Calculated properties

According to HSE06, CaYNi2 in P4/mmm (on the lattice of CaYPt2) has a lowest Γ-point phonon frequency excluding acoustic modes (imaginary reported as negative) of 67.47 1/cm.
According to PBEsol, Fe<sub>2</sub>BC in Amm2 has a lowest Γ-point phonon frequency excluding acoustic modes (imaginary reported as negative) of 244.2 1/cm.
At the r2SCAN level, MgIr<sub>2</sub>Sn<sub>2</sub> intermetallic in P-3m1 shows a lowest Γ-point phonon frequency excluding acoustic modes (imaginary reported as negative) of 77.23 1/cm.
At the PBEsol level, ordered InP<sub>0.25</sub>As<sub>0.25</sub>Sb<sub>0.5</sub> in Pmm2 (biaxially strained by +1% in the (001) plane, cell otherwise fixed) shows a lowest Γ-point phonon frequency excluding acoustic modes (imaginary reported as negative) of 35.29 1/cm.
According to r2SCAN, SrCa3O4 in Pm-3m (+1% biaxial strain in the (001) plane) has a lowest Γ-point phonon frequency excluding acoustic modes (imaginary reported as negative) of 148.4 1/cm, an ε<sub>∞</sub> (isotropic average) of 3.522, a zero-frequency electronic refractive index (directional average) of 1.877 and a birefringence (n<sub>e</sub> − n<sub>o</sub>) of 0.003.
At the r2SCAN level, NbAgCo<sub>4</sub> intermetallic in F-43m (with the lattice vectors of NbAgCu<sub>4</sub>) (remark: doubtful) shows a lowest Γ-point phonon frequency excluding acoustic modes (imaginary reported as negative) of -144.7 1/cm.
At the rVV10 level, lithium mercury bromide (LiHgBr<sub>3</sub>) in C2/m (+0.5% biaxial strain parallel to (001)) shows a lowest Γ-point phonon frequency excluding acoustic modes (imaginary reported as negative) of 14.61 1/cm.
According to r2SCAN, AgHg2InS4 in I-42m (+3% uniaxial strain along [001]) has a lowest Γ-point phonon frequency excluding acoustic modes (imaginary reported as negative) of 25.59 1/cm.
At the r2SCAN level, Ti<sub>3</sub>Mn<sub>2</sub>Fe intermetallic in P4/mmm (remark: doubtful) shows a lowest Γ-point phonon frequency excluding acoustic modes (imaginary reported as negative) of -61.98 1/cm.
According to MACE-MPA-0 (machine-learned potential), NiRu3 in C2/m has a lowest Γ-point phonon frequency excluding acoustic modes (imaginary reported as negative) of 94.37 1/cm.
At the PET-OMat-S (machine-learned potential) level, Ba5Ta4O15 in P-3m1 (+1.6% uniaxial strain along [1-100]) shows a lowest Γ-point phonon frequency excluding acoustic modes (imaginary reported as negative) of 50.68 1/cm.
According to HSE06, lithium tetraiodoaluminate in I-4 has a lowest Γ-point phonon frequency excluding acoustic modes (imaginary reported as negative) of 25.38 1/cm.
At the PET-OMat-S (machine-learned potential) level, PdNi<sub>2</sub>Al intermetallic in P4/mmm (5 GPa) shows a lowest Γ-point phonon frequency excluding acoustic modes (imaginary reported as negative) of 152.5 1/cm.
According to PBEsol, ordered Ta<sub>0.5</sub>Nb<sub>0.5</sub>Co<sub>3</sub>Al<sub>2</sub> in I4/mmm (biaxially strained by -2.25% in the (001) plane, cell otherwise fixed) has a lowest Γ-point phonon frequency excluding acoustic modes (imaginary reported as negative) of 110.7 1/cm.
According to PBEsol, SrPtZn intermetallic in P6<sub>3</sub>/mmc (with the lattice vectors of BaPtZn) has a lowest Γ-point phonon frequency excluding acoustic modes (imaginary reported as negative) of 45.23 1/cm, a phonon-limited in-plane resistivity ρ<sub>ab</sub> at 300 K of 9.597 μΩ-cm, a phonon resistivity ρ<sub>ph</sub> parallel to c at T = 300 K of 18.46 μΩ-cm, a λ<sub>ep</sub> of 0.249 and an electronic mean free path at T = 300 K of 15.28 nm.
At the r2SCAN level, YScAg<sub>2</sub> intermetallic in Fm-3m shows a lowest Γ-point phonon frequency excluding acoustic modes (imaginary reported as negative) of 64.02 1/cm.
At the r2SCAN level, NiCo<sub>5</sub> intermetallic in P2/m (with the lattice vectors of NiCu<sub>5</sub>) shows a lowest Γ-point phonon frequency excluding acoustic modes (imaginary reported as negative) of 116.6 1/cm.
At the HSE06 level, Nb<sub>2</sub>Co intermetallic in I4/mcm shows a lowest Γ-point phonon frequency excluding acoustic modes (imaginary reported as negative) of 127.5 1/cm.
At the r2SCAN level, Lu<sub>10</sub>CuAu intermetallic in I4/mmm (ε_[001] = -1.2%, uniaxial) shows a lowest Γ-point phonon frequency excluding acoustic modes (imaginary reported as negative) of 39.81 1/cm.
At the r2SCAN level, Ti2CuGe in P4/mmm shows a lowest Γ-point phonon frequency excluding acoustic modes (imaginary reported as negative) of 118.1 1/cm.
At the PBEsol level, Sc<sub>2</sub>ZnGeN<sub>4</sub> in I-4 (+1.6% biaxial strain parallel to (110)) shows a lowest Γ-point phonon frequency excluding acoustic modes (imaginary reported as negative) of 167.5 1/cm, an ε<sub>∞</sub> (isotropic average) of 6.695 and a zero-frequency electronic refractive index (directional average) of 2.587.
According to HSE12s, copper zirconium arsenide (Cu<sub>2</sub>ZrAs<sub>2</sub>) in P-3m1 has a lowest Γ-point phonon frequency excluding acoustic modes (imaginary reported as negative) of 88.22 1/cm.
According to PET-OMAD-S (machine-learned potential), RbN3 in R-3m has a lowest Γ-point phonon frequency excluding acoustic modes (imaginary reported as negative) of 116.1 1/cm.
At the r2SCAN level, ordered In<sub>0.5</sub>Al<sub>0.5</sub>P<sub>0.25</sub>Sb<sub>0.75</sub> in R3m (with the lattice vectors of In<sub>2</sub>Ga<sub>2</sub>PSb<sub>3</sub>) shows a lowest Γ-point phonon frequency excluding acoustic modes (imaginary reported as negative) of 32.62 1/cm.